First-principles data

| compound | space group | system | functional | remark | result |
|---|---|---|---|---|---|
| surplus Ni atom in BPSG with three B and two P atoms per 14 Si atoms | - | charge state +1, averaged over cells | r2SCAN | not checked against measurements; the glass is a bond-switching model | diffusion barrier for 10 Å of travel starting at the global-minimum site 1.69 eV |
| dmap dissociation from adsorbed Al(C$_2$H$_5$)(dmap) on Al-terminated NiAl(100) | - | dmap: 1-dimethylamino-2-propoxide | RPBE//rev-vdW-DF2 | this method puts whole depositions too far uphill | reaction energy with each species adsorbed separately -0.59 eV |
| gaseous ZnCl2(py) | - | name: dichloro(pyridine)zinc | binary-encounter-Bethe (BEB) theory on G0W0 levels//ωB97X-D3(BJ) | not checked against measurements | peak position of the electron-impact ionization cross section 78 eV |
| copper dialuminide | I4/mcm, #140 | random distribution of Hf on the Al sublattice, c = 2.9/100 per lattice site, or 4% relative to Al sites only | r²SCAN on PBEsol geometries | many defects may have changed form on relaxing | rough proportion of the projected density of states (PDOS) at the Fermi energy due to copper 49 %; rough proportion of the projected density of states (PDOS) at the Fermi energy due to aluminum 38 %; rough proportion of the projected density of states (PDOS) at the Fermi energy due to hafnium 13 % |
| Mg-doped Ge (Fd-3m, 6.8×10²⁰ cm⁻³, 1.56 at.% substitutional Mg) | - | neutral dopants arranged periodically, fixed undoped r2SCAN cell, without spin-orbit interaction, E$_c$ evaluated at L | LAK on r²SCAN geometries | not checked against measurements; the band is ill-defined at some k-points | retained spectral weight (unfolded band, Fermi surface) 58 %; fraction of the band's weight on magnesium at the Fermi surface 2.9 %; replaced-atom character of the undoped band at the Fermi surface 1.6 % |
| oxidation of the Si-Si linkage in SiF$_3$-SiH$_3$ (a molecular model of silicon) in aqueous media with H$_2$SO$_5$ as the oxidant | - | 3 more explicit waters, c(etchant) = 1 mol/L, etchant preassembled, oxidation in multiple steps | B3LYP-D4/C-PCM | this method missed its lab check | Gibbs free energy increase at 25 °C between the two points that define the ωB97M-V barrier 58.6 kJ/mol |
| hydroxylated (0001) surface of hexagonal La$_2$O$_3$ with 10.0 OH groups per nm² | - | W atom (in F5W; bonded to 5 F, and to 2 O of the surface) of the adsorbed product of the step O-H* + WF6 → O-WF5* + HF, at a coverage of 0.83/nm² | r²SCAN+rVV10 | one of several forms of this termination; the surface is metastable, as it has a lower form; the product may have lower forms | min. W-F bond distance 1.87 Å; largest bond length d(W–F) 2.13 Å; shortest W(adsorbate)–O(surface) bond length 1.80 Å; longest adsorbate–surface W–O bond 1.84 Å; vertical position with respect to the top non-H surface atom prior to adsorption 0.9 Å |
| monoclinic (P21/c) HfO2 with Ba on 6.25% of the cation sites and compensating vacancies on 3.12% of the O sites | - | clamped to the polar phase's (111) plane at -2% biaxial strain, in its own lowest orientation, one quasi-random Hf30Ba2O62 cell | PBEsol | not checked against measurements; the monoclinic phase is strongly distorted | energy relative to the polar orthorhombic Pca2_1 film -1.3 meV per formula unit |
| interstitial oxygen near the interface between amorphous SiO$_2$ and amorphous InGaZnO$_4$ in model 2 | - | site in a-SiO$_2$ at 1.9 Å from interface no. 2, bound to 1 O in the +1 state and to 1 In plus 1 Si in the -2 state | HSE06 | one site in one model; a metastable level; includes a wider rearrangement of the stack; the defect moves or rebonds away from this site; not converged with the cell's size; this method missed its lab check; includes rebonding | mass-weighted structural difference between the equilibrium geometries in charge states 0 and -1 25.7 amu^½ Å |
| bixbyite indium sesquioxide | Ia-3, #206 | molybdenum replacing indium adjacent to aluminum replacing indium (Mo$_\text{In}$–Al$_\text{In}$), charge +2, spin 1/2, on the In site with 6 O at a mean 2.18 Å and the In site with 6 O at a mean 2.19 Å, about C1 symmetry, nucleus: O with 1 Mo at 1.94 Å and 3 In at 2.23 to 2.35 Å, 1.94 Å from the atom with the most spin | PBEsol on HSE06 geometries | - | isotropic ¹⁷O HFCC -6.76 MHz; electron–nuclear dipolar coupling constant T for ¹⁷O (A∥ = A$_{iso}$ + 2T) -6.98 MHz; C$_Q$(¹⁷O) 1.41 MHz; atomic spin population (Voronoi partitioning) 0.050 electrons |
| vapor-phase conversion of Pt(CH$_2$CHCH$_2$)$_2$ and GeH$_4$ into PtH(CH$_2$CHCH$_2$) and GeH$_3$CH$_2$CHCH$_2$ by exchange of ligands | - | - | ωB97M-V//ωB97X-D3(BJ) | not checked against measurements | 298 K enthalpy of the transition structure for elementary step 2 of 2 on the singlet PES relative to infinitely separated reactants 76.4 kJ/mol |
| clean (100) surface of TiN | - | Si atom (in Br3Si; bonded to 3 Br, and to Ti of the surface) of reacted SiBr4 (split into Br3Si (on Ti) and Br (on Ti)), at a coverage of 0.86/nm² | RPBE ΔSCF on r²SCAN+rVV10 geometries | not checked against measurements; other products may be lower | work-function-corrected Si 2p3/2 binding energy shift vs. Si with 4 bonded Br neighbours in SiBr$_4$ vapour (Φ of the adsorbate-free surface added) -5.18 eV |
| the reaction MoOCl3* → MoOCl2* + Cl* on Mo(110) precovered with 8.0 Cl per nm² | - | 1.12 nm² cell | rev-vdW-DF2 | the barrier may be too high, as the path starts above the reactants' lowest state | Mo-Cl separation at the saddle point for the dissociating bond 2.81 Å; TS imaginary mode frequency with a frozen slab (absolute value) 102 1/cm; total net Bader charge of the adsorbed species in the TS geometry -0.82 e; ΔZPE‡ (forward) -0.03 eV |
| SiHI$_2$ adsorbed on the Si-terminated (011) surface of MnP-type RhSi (axes b < a < c) with 8.8 Cl per nm² adsorbed beforehand | - | slab area 1.58 × 10⁻¹⁴ cm² per cell | RPBE//rev-vdW-DF2 | the same calculation in rev-vdW-DF2 missed its lab check on clean surfaces | formation energy E$_f$ with respect to gaseous HI, SiH$_4$ and H$_2$ -0.41 eV |
| monoclinic HfO2 | P21/c | Sc on Hf's site next to Zr on Hf's site, charge 0, spin 1/2, about C1 symmetry, nucleus: Sc with 7 O at 2.06 to 2.33 Å, part of the defect, 2.19 Å from the atom with the most spin | HSE06 | transition-metal guests' couplings missed their lab check | smallest-magnitude principal value of the ⁴⁵Sc hyperfine tensor -11.3 MHz; middle-magnitude principal ⁴⁵Sc HFCC -11.6 MHz; largest-magnitude principal value of the ⁴⁵Sc hyperfine tensor -12.3 MHz; core-polarisation contribution to A$_{iso}$(⁴⁵Sc) 1.32 MHz |
| In$_2$O$_3$ (space group Ia-3) with 6.25% of the In atoms replaced by P (1.9×10²¹ cm⁻³) | - | ordered neutral dopants, site CN = 6 (O neighbors), undoped-host lattice (r2SCAN), site sym. 2, w/o SOC | LAK on r²SCAN geometries | not checked against measurements; the host is distorted throughout the cell; the valence band edge is ill-defined | calculated center of gravity of the in-gap impurity band relative to the valence-band maximum 0.25 eV; calculated lower edge of the impurity band (IB) in the bandgap relative to E$_V$ 0.14 eV; calculated upper edge of the in-gap impurity band relative to the VBM 0.39 eV; fractional occupancy f of the in-gap impurity band 100 %; P contribution to the impurity band in the band gap 0.0 %; in-gap IB weight on the NN atoms of P 68 % |
| the gas-phase protolysis Ir(hfac)(CO)2 + HI → IrI(CO)2 + Hhfac | - | Hhfac: hexafluoroacetylacetone (enol), hfac: hexafluoroacetylacetonate | PBE0-D3(BJ)//ωB97X-D3(BJ) | the same calculation in ωB97M-V missed its lab check on activation energies; a far lower saddle may exist | 298 K enthalpy of the transition structure for elementary step 2 of 2 on the singlet PES relative to infinitely separated reactants 16.7 kJ/mol |
| 2×1 reconstructed Si$_{0.5}$Ge$_{0.5}$(100) surface, each dimer atom bearing one H, with Cl substituted for H at a density of 4.9 per square nanometre | - | recoil ejection of SiCl from the surface, one run with SiCl recoiling as a unit at an initial 7.965 eV along the outward normal, bound to the surface by 3 Si–Ge bonds, its Si starting 2.03 Å below the uppermost atom, 1.22 nm² supercell at 0 K | r²SCAN molecular dynamics | - | height gain of the SiCl after 12.22 fs 0.59 Å; height gain of the SiCl after 23.82 fs 1.08 Å; height gain of the SiCl after 36.7 fs 1.53 Å; height gain of the SiCl after 54.3 fs 2.04 Å; height gain of the SiCl after 74.1 fs 2.55 Å; height gain of the SiCl after 96.1 fs 3.04 Å |
| Si(100)-(2×1), with one OH and one H on each dimer, and every OH on the same side of the row | - | band of the Si-H stretch of SiH bonded to three Si (2 modes per cell) at the reacting site after the step O-H* + O-MoO2Cl* → (O)2MoO2* + HCl (earlier: MoO2Cl2 binds at O-H and loses Cl as HCl), 1.2 nm² cell | rev-vdW-DF2 | the product may have lower forms | bond length averaged over the stretching bonds 1.502 Å |
| interstitial Ti in amorphous WSi$_2$ | - | inserted into the largest voids, then relaxed, average over sites | r2SCAN | this method missed its lab check; a learned potential made the glass; single hops understate the barrier to diffusion | saddle-point solution energy of the lowest-barrier hop vs. bulk Ti 0.12 eV |
| (111) face of bare silver | - | ordered monolayer of the thiol C11H22S (R-SH → RS* + ½ H2, R = undec-10-enyl), 4.63 molecules/nm², 1 per cell | rev-vdW-DF2 | this kind of calculation missed its lab check; without the metal adatoms that real thiolates bind; such changes were mostly too negative | WF shift vs. uncoated substrate -0.22 eV |
| CH$_3$CH$_2$O on Ir(111) with 7.8 preadsorbed Cl atoms per nm² | - | slab area 1.03 × 10⁻¹⁴ cm² per cell | rev-vdW-DF2 | this method missed its lab check on clean surfaces; the layer rearranges into a higher form than its reference, and a lower one may exist; the search may have missed a lower arrangement of the layer | formation energy E$_f$ with respect to gaseous CH$_4$, H$_2$O and H$_2$ 2.10 eV; shift in adsorption energy vs. the clean surface (positive if weaker) 0.62 eV |
| diamond (carbon) | - | substitutional barium atom (Ba$_\text{C}$), net charge -2 e | PBEsol (partly with r²SCAN force constants) + T-matrix | not checked against measurements; from a small supercell, whose images affect the defect strongly | lowest-lying phonon scattering resonance frequency, phase-shift derived, sharp or broad 4.5 THz |
| NH$_2$/H-terminated GaN(10-10) (one NH$_2$ per surface Ga, one H per surface N) | - | reaction N-GaMe2* + N2H4 → N-GaMe(NHNH2)* + CH4 (co-reactant's ligand exchange; following N-H* + GaMe3 → N-GaMe2* + CH4; the grafted Ga is bonded to one N and one NH2 of the surface), simulation box cross-sectional area: 0.99 nm2 | r²SCAN+rVV10 | - | ZPE correction to the activation energy relative to the adsorbed state -0.15 eV; ΔZPE‡ relative to the separated reactants -0.13 eV; ΔZPE of adsorption prior to reaction 0.02 eV; zero-point energy correction to the reaction energy (separated reactants to separated products) -0.05 eV |